Computed values

r²SCAN run on ZrNi4Cu in F-43m, neutral Zr-on-Cu antisite, 24-atom cell finished: density of states within about 0.4 eV of the Fermi level = 0.642 states/eV per atom
r2SCAN+D3(BJ) run on BiN₂Sc₄Sn in P6̄m2, No. 187, O-on-N substitution, 1 in 8 finished: density of states within about 0.4 eV of the Fermi level = 0.440 states/eV per atom
PBEsol+DMFT run on MoMn2Al in P4/mmm, (110) surface, 4.2 Å film finished: largest lasting moment of a d shell in the paramagnet = 1.702 μB, largest instantaneous moment of a d shell = 2.581 μB, mass enhancement of the quasiparticles = 3.203
r²SCAN run on Ba₂IrNZn in P4/mmm, No. 123, Cu-on-Zn substitution, 25% Cu finished: density of states within about 0.4 eV of the Fermi level = 0.475 states/eV per atom